Computed values

hybrid DFT (HSE06) predicts that a C dangling bond (backed by three Si, a C adatom over a second-layer C) with B in place of the C near the interface of SiO2 on the polar faces of 4H-SiC (0.4 Å into the amorphous SiO2 from interface 1, the Si face, (0001), of 4H-SiC against SiO2) (remark: one site in one model) has a net spin moment, q = 0 of 0.00 μB, a d_min of the B atom (bond to C, q = 0) of 1.821 Å and an atomic charge of B in the intrinsic atomic orbital basis, charge state 0 of -0.57 e.

hybrid DFT (HSE06) gives hydrogen interstitial close to the amorphous HfO2/amorphous In2O3 interface (3.4 Å into the amorphous HfO2 from interface 1, bonded to 1 O at charge +1, bonded to 2 Hf at charge -1) (remark: one site in one model; its depth differs with its charge) a net spin moment, q = -1 of 0.00 μB, a d_min of the H atom (bond to Hf, q = -1) of 1.930 Å and an atomic charge of H in the intrinsic atomic orbital basis, charge state -1 of -0.31 e.

hybrid DFT (HSE06) predicts that an O vacancy near the interface of amorphous La2O3 on amorphous SiO2 (4.0 Å into the amorphous La2O3 from interface 2, at a site bonded to 4 La) (remark: one site in one model; the defect moves or rebonds away from this site) has a net spin moment, q = +2 of 0.00 μB and a d_min(La–La) across the vacancy, q = +2 of 3.73 Å.

hybrid DFT (HSE06) gives near-interface O vacancy in HfSiO4/Si(001) (0.7 Å into the amorphous HfSiO4 from interface 2, the lower (001) face of Si against HfSiO4, at a site bonded to 2 Hf + 1 Si) (remark: one site in one model) a net spin moment, q = +2 of 0.00 μB and a d_min(Hf–Hf) across the vacancy, q = +2 of 3.24 Å.